Calculated properties

Crystal, Space group, Case, Method, Remark, Result, lab value
ScInO3, R-3, -, GW (G0W0 from r2SCAN), -, calculated smallest direct gap 5.166 eV, -
tetragonal ordered CuIn0.5Ga0.5S2, I-4, -, r²SCAN, without LO-TO splitting, highest zone-center phonon 341 cm⁻¹, -
InGa5N6, P3m1, -, r²SCAN, without LO-TO splitting, highest zone-center phonon 736 cm⁻¹, -
CaO2, Immm, -, HSEsol, -, calculated band gap 3.9 eV, -
tetragonal Au4Al3Ca, P4/mmm, -, PET-MAD-S 1.6 (machine-learned potential), -, volume 18 Å³ per atom, -
orthorhombic SnBaO2, Pmmn, -, PBEsol, doubtful, electron effective mass 0.97 electron masses, -
tetragonal Al4ZnTi5, P4/mmm, -, PBEsol, -, calculated band gap 0.0 eV, -
trigonal NiPtSi, P3m1, +1.2% uniaxial strain along [1-100], N12, -, volume 13 Å³ per atom, -
rhombohedral ordered Mg0.5Zn0.5Sc2O4, R3m, -, DD-r2SCANH, -, calculated band gap 6.9 eV, -
orthorhombic TiGeO4, Cmmm, -, LDA, -, lowest optical phonon at the zone centre (negative if imaginary) 129.5 cm⁻¹, -
rhombohedral CdSrO2, R-3m, -, PBEsol+D3(BJ), -, electron effective mass 0.25 electron masses, -
orthorhombic NbTa2Si, Ama2, -, PET-OMat-S (machine-learned potential), -, volume 17 Å³ per atom, -
CaIn2O4, Fd-3m, -2.4% biaxial strain in the (001) plane, r2SCAN+rVV10, -, calculated band gap 2.6 eV, "unstrained CaIn2O4 (Pnma): band gap = 3.2 eV (powder, approximate, RuO2-loaded photocatalyst)"
hexagonal ZrS2, P6_3mc, +3.6% uniaxial strain along [0001], rev-vdW-DF2, -, "energy relative to the unstrained cell 2.537 meV/atom; uniaxial stress, positive in tension 0.916 GPa", -
tetragonal GaAg2SrGe, I4mm, -, LDA, -, density of states within about 0.2 eV of the Fermi level 0.409 states/eV per atom, -
rhombohedral ordered Cd0.25Zn0.75S0.5Te0.5, R3m, -, PET-OMat-S (machine-learned potential), -, formation energy -0.5 eV per atom, -
orthorhombic ordered Ti0.75Hf0.25, Amm2, -, PBEsol, doubtful: it relaxed to a cell whose proportions differ from the given one's by over 8%, formation energy 0.0 eV per atom, -
hexagonal AlN, P6_3/mmc, -, PBEsol+D3(BJ), doubtful: it includes the strain energy of another functional's geometry, energy relative to the wurtzite structure 220.7 meV/atom, -
MgCuAl, I4mm, -, MS-B86bl, -, density of states within about 0.2 eV of the Fermi level 0.309 states/eV per atom; mean Fermi velocity 9.894 10⁵ m/s, -
trigonal Sb3AlAs4, P3m1, -, AM05+SOC, -, calculated band gap 0.0 eV, -
tetragonal NiHfSc, P4/nmm, -, PET-OMat-S (machine-learned potential), -, formation energy -0.3 eV per atom, -
rhombohedral ordered Sr1.75Ca0.25P, R3m, -, r2SCAN+SOC, -, density of states within about 0.4 eV of the Fermi level 0.449 states/eV per atom, -
rhombohedral PtSrH2, R-3m, on the lattice of BaPtH2, HSE06, -, calculated smallest direct gap 2.201 eV, -
tetragonal AgCuZr, P4/nmm, -, PBEsol, -, lowest optical phonon at the zone centre (negative if imaginary) 82.64 cm⁻¹; resistivity from phonons at 300 K (in the basal plane) 24.14 μΩ cm; resistivity from phonons at 300 K (along c) 26.62 μΩ cm; electron-phonon coupling constant λ 0.374; electrons' mean free path at 300 K 6.773 nm, -
hexagonal ZrSiO4, P6_3mc, -, evGW0@r2SCAN, -, calculated band gap 7.3 eV, ZrSiO4 (amorphous): band gap = 6.0 eV
CaLaRh2, Fm-3m, -, r²SCAN, -, "density of states within about 0.2 eV of the Fermi level 0.471 states/eV per atom; mean Fermi velocity 6.023 10⁵ m/s; Drude plasma energy (mean over directions) 5.011 eV; resistivity times mean free path, ρλ (mean over directions) 13.20 10⁻¹⁶ Ω m²", -
monoclinic SrGe2Cl6, C2/m, -, rVV10, -, electron effective mass 0.60 electron masses, -
tetragonal GaPdLaN, P4/nmm, -, HSE06, -, calculated band gap 0.0 eV, -
AuFeI4, I-4, -, r²SCAN, not the ground state, density 5.383 g/cm³; mean distance to the nearest neighbour 2.599 Å; lattice constant a 6.315 Å; lattice constant c 11.77 Å; mean distance from the Au site to its 4 nearest neighbours 2.781 Å, -
trigonal Ba3Se2Te, P-3m1, -, PBEsol, -, volume 37 Å³ per atom, -
Zr3PdPt2Zn3In3, Imm2, -, vdW-DF2, -, volume 20 Å³ per atom, -
SrCa5P3At3, Cm, -, PBEsol, -, longitudinal speed of sound in a polycrystal 3.722 km/s; transverse speed of sound in a polycrystal 2.163 km/s; elastic Debye temperature 228.6 K, -